[r2SCAN meta-GGA] cubic Cu in Fm-3m, #225, free-standing 2.28 nm thick (110) film, decomposed using atomic-sphere projections, conduction along [1-10] at 300 K, film of 18 atomic planes: proportion of the total ballistic conductance G_bal in atomic plane 7, counting from the top = 5.6 %, proportion of the total ballistic conductance G_bal in atomic plane 8, counting from the top = 5.5 %, proportion of the total ballistic conductance G_bal in atomic plane 9, counting from the top = 5.6 %